Crystal & Space group & System & Theory & Remark & Result \\
\hline
α-Al2O3 & R-3c & La on Al's site next to interstitial H, charge -1, atom: Al with 1 H at 1.70 Å and 6 O at 1.85 to 2.20 Å, 1.7 Å from the defect & HSE06 ΔSCF on r²SCAN geometries & such values missed their lab check, which had only other elements & core-level Al 2p binding-energy shift (relative to the perfect crystal) -0.50 eV \\
wurtzite AlN & P6$_{3}$mc & C on the Al site, charge -1, atom: Al with 4 N at 1.88 to 1.96 Å and 1 C at 2.21 Å, 2.2 Å from the defect & r²SCAN ΔSCF & such values missed their lab check, which had only other elements & core-level Al 2p binding-energy shift (relative to the perfect crystal) -0.66 eV; initial-state part of the Al 2p shift (relative to the perfect crystal) -0.54 eV; final-state (screening) part of the Al 2p shift (relative to the perfect crystal) -0.12 eV \\
all-amorphous Al$_{2}$O$_{3}$-on-SiO$_{2}$ stack & - & Al atom (bonded to 1 H at 1.62 Å and 3 O at 1.71 to 1.81 Å; bonded to the added H; at the interface) at interstitial H (charge -1; 0.3 Å into the amorphous SiO2 from the interface) in a stack & r²SCAN ΔSCF on HSE06 geometries & atoms' shifts narrowly missed their lab check; one small model of the interface; includes a wider rearrangement of the stack; atoms move off their sites; the frozen core made Al's shifts 12% off in test molecules & core-level Al 2p binding-energy shift (relative to the mean line inside the amorphous Al2O3 without the defect) -1.01 eV \\